First-principles data

SiO2/Si(111), Si atom (bonded to 1 O at 1.67 Å and 3 Si at 2.32 to 2.38 Å; 5.4 Å from the defect's centre; 0.8 Å into the Si from the interface) at interstitial H (charge +1; 1.2 Å into the amorphous SiO2 from the interface) in a stack | HSE06 ΔSCF (remark: atoms' shifts narrowly missed their lab check; one small model of the interface; a lower structure may be missing; the frozen core made Si's shifts 12% too large in test molecules) | core-level Si 2p binding-energy shift (relative to the mean line inside the Si without the defect) 1.31 eV
c-silicon, As–N complex (As_Si–N_i), charge 0, atom: Si with 3 Si at 2.35 to 2.37 Å and 1 As at 2.42 Å, 2.4 Å from the defect | r2SCAN ΔSCF (remark: such values missed their lab check; one k-point can split like atoms by about 0.3 eV; the frozen core may make Si's shifts 10 to 20% too large) | core-level Si 2p binding-energy shift (relative to the perfect crystal) 0.36 eV | initial-state part of the Si 2p shift (relative to the perfect crystal) 0.41 eV | final-state (screening) part of the Si 2p shift (relative to the perfect crystal) -0.05 eV